First-principles data

Formula & Case & Functional & Remark & Energy of the initial state relative to the neutral passivated site alone and NH3 in the gas [eV] & Energy of the transition state relative to the neutral passivated site alone and NH3 in the gas [eV] \\
\hline
near-interface trivalent silicon (two Si back bonds, one O back bond), HfO$_2$/SiO$_2$ bilayer on Si(001) & 0.5 Å into the Si from interface 4, the lower (001) face of Si against SiO2, total charge 0, reaction: Si-H + NH3 → Si-NH2 + H2 & RPBE & one path at one site in one model; not checked against measurements & -0.77 & 1.74 \\